DFT results

* calcite CaCO3: DFT (PBE) ΔHf -2.27 eV/atom; vs experimental value: formation enthalpy -1207.6 kJ/mol (298 K)